Calculated properties

tetragonal Ho₂Ni₂Sn (No. 127) | PBE | ΔHf -0.61 eV per atom
Cd3Bi2S2Cl8 (C2/m) | r2SCAN+D3(BJ) | ΔHf -1.09 eV per atom